Computed values

scalar-relativistic r2SCAN predicts that a two-atom system of uncharged N and Cu in free space (lowest electronic state found, positive if the Cu end is positive) has a dipole moment at a separation of 0.125 Å of -0.32 D, a dipole moment at a separation of 0.15 Å of 0.29 D, a dipole moment at a separation of 0.2 Å of 0.63 D, a dipole moment at a separation of 0.25 Å of 0.39 D, a dipole moment at a separation of 0.3 Å of -0.04 D and a dipole moment at a separation of 0.35 Å of -0.51 D.
PBE0-D3(BJ) predicts that gaseous Ge(OAc)2 has a dipole moment of 1.69 D, an E_HOMO of -7.33 eV, a theoretical E_gap (HOMO-LUMO) of 6.70 eV, a zero point energy of 270.3 kJ/mol, a S°_298 of 435 J/(mol K) and a harmonic wavenumber of the strongest infrared band of 1485 1/cm.
ωB97X-D3(BJ) predicts that gaseous RhH2(EtCp)(CO) has a dipole moment of 2.53 D.
PBE0-D3(BJ) predicts that gaseous AsMe2(iBu) has a dipole moment of 0.94 D, an E_HOMO of -6.44 eV, a theoretical E_gap (HOMO-LUMO) of 6.27 eV, a zero point energy of 514.5 kJ/mol, a S°_298 of 431 J/(mol K) and a harmonic wavenumber of the strongest infrared band of 3036 1/cm.
scalar-relativistic r2SCAN gives an isolated pair of neutral Ne and Ti atoms (lowest electronic state found, positive if the Ti end is positive) a dipole moment at a separation of 0.4 Å of 2.87 D, a dipole moment at a separation of 0.45 Å of 0.97 D, a dipole moment at a separation of 0.5 Å of 0.88 D, a dipole moment at a separation of 0.6 Å of 1.17 D, a dipole moment at a separation of 0.7 Å of 0.97 D and a dipole moment at a separation of 0.8 Å of 0.30 D.
scalar-relativistic r2SCAN gives a two-atom system of uncharged H and W in free space (lowest electronic state found, positive if the W end is positive) a dipole moment at a separation of 1.3 Å of 1.31 D and a dipole moment at a separation of 1.4 Å of 1.43 D.
ωB97M-V without VV10//ωB97X-D3(BJ) gives gaseous MgH(NEtMe) (name: (ethylmethylamido)hydridomagnesium) a dipole moment of 0.99 D.
scalar-relativistic r2SCAN gives a two-atom system of uncharged S and Zn in free space (lowest electronic state found, positive if the Zn end is positive) a dipole moment at a separation of 1.8 Å of 4.52 D and a dipole moment at a separation of 2 Å of 5.02 D.
ωB97X-D3(BJ) predicts that gaseous Hf(OSi(CH3)(OSiH3)2)I3 has a dipole moment of 1.70 D.
ωB97X-D3(BJ) gives gaseous NiHI(CO)3 a dipole moment of 3.63 D.
ωB97M-V without VV10//ωB97X-D3(BJ) predicts that gaseous MoCl2Br3 (name: tribromodichloromolybdenum) has a dipole moment of 1.52 D.
PBE0-D3(BJ) predicts that gaseous TaBr2 (remark: a ground state's spin is unsure) has a dipole moment of 0.00 D, an E_HOMO of -6.04 eV, a theoretical E_gap (HOMO-LUMO) of 3.37 eV, a zero point energy of 3.3 kJ/mol, a S°_298 of 324 J/(mol K) and a harmonic wavenumber of the strongest infrared band of 282 1/cm.